When W7Ta (P4/mmm, #123) (+1% biaxial strain in the (100) plane) is calculated with r2SCAN, the D(E) averaged from about 0.2 eV below to about 0.2 eV above E_F is 0.334 states/eV per atom, the E(ε) − E(0) is 5.252 meV atom⁻¹ and the average in-plane stress (σ_xx + σ_yy)/2 (tensile > 0) is 5.149 GPa.
We ran PBEsol on Ba2Si3O8 (dibarium trisilicate) (P21, #4) (+0.75% biaxial strain in the (001) plane) and found that its computed direct band gap is 4.579 eV.
When Ge2SiN4 (I-42d, #122) (+2% uniaxial strain along [001]) is calculated with PBEsol, the median photon energy hν for optical transitions is 8.387 eV, the E(ε) − E(0) is 2.396 meV atom⁻¹ and the uniaxial stress (tension positive) is 3.689 GPa.
We ran PBEsol on ZnLi2SiTe4 (I-42m) and found that its bulk elastic modulus is 32 GPa.
When LiYbAg2Sb2 (P-3m1) is calculated with r2SCAN, the lattice parameter a is 4.590 angstrom, the cell parameter along the c axis is 7.302 angstrom, the ρ is 7.970 g cm⁻³, the nearest-neighbor distance averaged over all atoms is 2.867 angstrom, the min. Li–1NN distance is 2.840 angstrom and the longest center-to-vertex distance in the Li coordination polyhedron is 2.840 angstrom.
We ran r²SCAN+D3(BJ) on C4H8N10O8 (P-1) (at 3 GPa) (remark: doubtful) and found that its directional harmonic mean hole mass ⟨1/m_h*⟩⁻¹ is 3.740 m_e.
When CaNaAs (F-43m, #216) is calculated with PBEsol, the computed band gap is 1.63 eV.
When PuRb2Cl6 (P-3m1, #164) is calculated with PBEsol, the E_f is -1.96 eV/atom.